First-principles data

* amorphous InGaZnO4 slab, bare before O was replaced by 2 F at 3.4 per nm², recoil ejection of GaF from the surface, kick along the outward normal to the group GaF as a whole with ligands that it shared with its neighbours, which has 2 Ga-O, 2 Ga-F and 1 F-Zn bonds to the surface and whose Ga lies 1.52 Å below the highest atom, 1.16 nm² cell at 0 K, one trajectory after a recoil of 14.89 eV, the departing fragment being the kicked atoms with any ligands that hung on them, less any that have broken away: r²SCAN molecular dynamics (remark: a learned potential made the glass) restoring force on the departing fragment at 9.38 fs 7.09 eV/Å, restoring force on the departing fragment at 20.16 fs 5.15 eV/Å, restoring force on the departing fragment at 32.39 fs 3.93 eV/Å, restoring force on the departing fragment at 45.83 fs 3.94 eV/Å, restoring force on the departing fragment at 61.88 fs 4.42 eV/Å, restoring force on the departing fragment at 83.93 fs 3.72 eV/Å
* aluminum (111) (clean starting surface, added chlorine coverage 4.8 nm⁻²), recoil ejection of AlCl from the surface, kick along the outward normal to the group fragment of 1 Al and 1 Cl as a whole with ligands that it shared with its neighbours, which has 9 Al-Al and 1 Cl-Al bonds to the surface and whose Al lies 5.60 Å below the highest atom, 0.83 nm² cell at 0 K, one trajectory after a recoil of 5.005 eV, the departing fragment being the kicked atoms with any ligands that hung on them, less any that have broken away: r²SCAN molecular dynamics restoring force on the departing fragment at 14.52 fs 1.73 eV/Å, restoring force on the departing fragment at 29.34 fs 2.70 eV/Å, restoring force on the departing fragment at 45.73 fs 2.83 eV/Å, restoring force on the departing fragment at 70.41 fs 1.49 eV/Å, restoring force on the departing fragment at 107.65 fs 0.99 eV/Å, restoring force on the departing fragment at 205.04 fs -1.68 eV/Å